First-principles data

Calculations on a Zn atom (bonded to 4 O; 3.88 Å from the defect) at interstitial H (charge +1; as a hydroxyl; nearest metals Zn at 2.3 Å, Zn at 2.3 Å, Zn at 2.6 Å, Zn at 2.6 Å and In at 2.8 Å) in amorphous InGaZnO4 with HSE06 on r2SCAN geometries (remark: such values missed their lab check; a learned potential made the glass) yield a ⁶⁷Zn quadrupole coupling constant (C_Q) of 20.2 MHz.